Simulation summary

A complex of an Al atom occupying a Hf lattice site and an Al atom occupying a Hf lattice site (AlHf–AlHf) in baddeleyite-type HfO2 (net spin 2 μB at charge +2 and 1 μB at charge +1) was studied in DD-r2SCAN (remark: the same atoms are lower as another defect; the host itself traps this carrier about as well), where its charge-state transition level (+1/+2) referenced to the VBM equals 0.88 eV and its charge-state transition level (+1/+2) under the CBM equals 5.70 eV. The reaction O-GaEt2* + N2O → O-GaEt(OEt)* + N2 (oxidant's insertion; following O-H* + GaEt3 → O-GaEt2* + C2H6; the grafted Ga is bonded to one O and one OH of the surface) on α-cristobalite SiO2(101) with 4.9 single silanols per nm² (1.63 nm² cell) was studied in transition-state theory on HSE06-D3(BJ)//r2SCAN+rVV10 (remark: not checked against measurements), where its log10(kf/s⁻¹) at 300 °C starting from the adsorbed pre-reaction complex equals -5.6 and its log10(kf/s⁻¹) at 400 °C starting from the adsorbed pre-reaction complex equals -2.9. Within optB88-vdW//rev-vdW-DF2, the W(110) surface reaction step Zn(C2H5)2F(s) + WOF3(s) → WO(C2H5)F3(s) + Zn(C2H5)F(s), with (s) denoting an adsorbed surface species (remark: the same calculation in rev-vdW-DF2 missed its lab check; an adsorbate has partly split; the path's real top is probably higher; only an estimate, as no saddle converged) is found to have an E_act vs. separately adsorbed reactants of 0.87 eV. Within DD-r2SCAN, a complex of a vacancy and a F interstitial (Va_Ge–F_i) in diamond-cubic Ge (space group No. 227) (net spin 2 μB at charge -1 and 1 μB at charge -2) (remark: the spin is unsure; one vibration describes it poorly; from an extrapolated curve; such barriers missed their lab check, and real ones can be far lower) is found to have a non-radiative hole-capture barrier by Marcus theory, starting from charge state -2 of 0.19 eV. A complex of a Mg atom occupying a Zn lattice site and a vacant Zn site (MgZn–VZn) in InGaZnO4 (space group No. 10) (with its cations ordered, net spin 1 μB at charge -1 and 0 μB at charge -2) was studied in DD-r2SCAN + one-dimensional multiphonon theory with HSE06 coupling (remark: one charge is never the lowest (negative U); the carrier changes its orbital on the way; from an extrapolated curve; near or past the s-wave limit, so it only shows fast capture; such values missed their lab check badly, and real capture can be far faster), where its direct nonradiative multiphonon hole capture cross section at room temperature, initial charge state -2 equals 1.1e-13 cm². Within harmonic transition-state theory on RPBE//rev-vdW-DF2, the reaction Ru(tmm)(CO)3* → Ru(tmm)(CO)2* + CO* on Ru(10-15) precovered with 2.4 tmm per nm² (1.69 nm² cell, tmm: trimethylenemethane) (remark: may be too fast, as any rise to the separated fragments isn't counted) is found to have a log10 of the reactive sticking probability at 300 °C, assuming no blocking by the layer of -15.9. the reaction RhH(CO)4* → RhH(CO)3* + CO* on Rh(111) precovered with 9.9 H per nm² (1.01 nm² cell) was studied in rev-vdW-DF2 (remark: this method missed its lab check on clean surfaces' barriers; the clean surface was searched harder than the layer), where its transition-state energy relative to that on the clean surface, both referenced to the gas phase equals 0.02 eV. free-standing 2H-MoS2 monolayer with As at the Mo site was studied in dielectric-dependent range-separated hybrid r2SCAN (remark: such values missed their lab check), where its charge-state transition level (0/+1) referenced to the VBM equals 0.55 eV, its charge-state transition level (0/+1) under the CBM equals 2.20 eV, its charge-state transition energy E(+1/0) on the absolute vacuum scale equals -6.11 eV, its charge-state transition level (-1/0) referenced to the VBM equals 1.42 eV, its charge-state transition level (-1/0) under the CBM equals 1.33 eV and its charge-state transition energy E(0/-1) on the absolute vacuum scale equals -5.24 eV. A Re atom occupying an Al lattice site (ReAl) in alpha-Al2O3 (charge +2, spin 1, about C1 symmetry, nucleus: Al with 6 O at 1.81 to 2.05 Å, 2.9 Å from the atom with the most spin) was studied in PBEsol on HSE06 geometries (remark: the isotropic part lacks core polarization), where its ²⁷Al isotropic hyperfine coupling constant equals 11.1 MHz and its axial part b of the aluminum-27 hyperfine interaction (A∥ = A_iso + 2b) equals 1.00 MHz. A complex of a B atom occupying a Si lattice site and a H interstitial (B_Si–H_i) in 3C-SiC (3C polytype, charge 0, C3v symmetry, local vibrational mode: the highest of 2, mainly a stretch of C-H) was studied in RPBE at r2SCAN's lattice, where its harm. freq. equals 3047 1/cm. An In atom (with a share of the trapped electrons; neighbours O at 2.10, 2.15 and 2.34 Å; nearest metal In at 2.91 Å; 3.73 Å from the defect) at interstitial H (charge -1; as a hydroxyl; nearest metals Zn at 2.4 Å, In at 2.5 Å, Zn at 2.6 Å, In at 2.7 Å and Zn at 2.7 Å) in amorphous In-Zn oxide (In:Zn = 1:2) was studied in r2SCAN ΔSCF (remark: not checked against measurements; a learned potential made the glass; it may ionize in a larger cell; metals trap two of the electrons, and in HSE06 such forms are almost never as stable as charge +1; without the cell's charged background, about 0.2 eV higher per unit of positive charge), where its EB(In 3d) − ⟨EB(In 3d, defect-free film)⟩ equals -0.26 eV. Within r2SCAN, an O atom (bonded to 1 In and 2 Ga; 2.81 Å from the defect) at an O vacancy (charge 0; the missing O was bonded to 2 Ga and 1 Zn; nearest metals Zn at 1.6 Å, Ga at 1.7 Å, Ga at 2.3 Å, Ga at 2.8 Å and Zn at 3.7 Å) in amorphous In-Ga-Zn oxide (In:Ga:Zn = 1:2:1) (remark: such values missed their lab check; a learned potential made the glass) is found to have an oxygen-17 quadrupolar coupling C_Q of 6.27 MHz and a quadrupole asymmetry parameter η of 0.14. An O atom (neighbours Zn at 1.91 Å (which has 4 O), Zn at 1.99 Å (4 O), Zn at 2.02 Å (5 O), Zn at 2.03 Å (4 O); 3.3 Å from the defect) at an O vacancy (charge 0; the missing O was bonded to 2 Ga and 1 Zn; nearest metals Ga at 1.3 Å, Ga at 1.5 Å, Zn at 2.6 Å, Zn at 3.1 Å and Zn at 3.1 Å) in amorphous Ga-Zn-O with Ga:Zn = 1:5 (1 eV broadening, energy scale calibrated to ZnO's measured peak) was studied in r2SCAN with a full core hole (remark: not checked against measurements; a learned potential made the glass), where its oxygen K-edge photoabsorption cross section at peak 1 of 2 equals 1.24 Mb and its σ_peak (O K-edge, 2nd of 2 peaks) equals 0.46 Mb. gaseous ZrCp (name: (cyclopentadienyl)zirconium) was studied in binary-encounter-Bethe (BEB) theory on Hartree-Fock orbitals with an ωB97M-V threshold (remark: not checked against measurements; a ground state's spin is unsure), where its total electron-impact ionization cross section at 8 eV equals 2.76 Å², its total electron-impact ionization cross section at 10 eV equals 4.60 Å², its total electron-impact ionization cross section at 12 eV equals 6.45 Å², its total electron-impact ionization cross section at 15 eV equals 8.60 Å² and its total electron-impact ionization cross section at 20 eV equals 11.9 Å². Within r2SCAN+rVV10, a single Nb atom adsorbed on clean AlN(10-10) (unreacted with the surface) (remark: this method missed its lab check) is found to have an energy released on adsorbing a free atom from vacuum (positive if exothermic) of 3.73 eV. the Ta(CH2)(CH3)2Cl2 + CH4 abstraction channel of the gas-phase Ta(CH3)3Cl2 + CH3 reaction was studied in transition-state theory with Eckart tunneling on ωB97M-V//ωB97X-D3(BJ) (remark: not checked against measurements), where its log10(k∞/cm³ molecule⁻¹ s⁻¹) at 100 °C equals -17.3, its log10(k∞/cm³ molecule⁻¹ s⁻¹) at 200 °C equals -16.4, its log10(k∞/cm³ molecule⁻¹ s⁻¹) at 300 °C equals -15.7 and its log10(k∞/cm³ molecule⁻¹ s⁻¹) at 400 °C equals -15.2. subsurface P (interstitial) at stepped Ir(211) (1.4 P atoms/nm², most stable site up to 2.15 Å deep) was studied in RPBE on rescaled rev-vdW-DF2 geometries (remark: the same calculation in rev-vdW-DF2 missed its lab check on pure metals; a host atom moved far off its site; metastable, as a structure with a displaced host atom lies lower), where its P absorption energy E_abs referenced to gas-phase PH3 − 3/2 H2 (negative values are exothermic) equals 0.22 eV and its E − E(P on surface) equals 2.47 eV.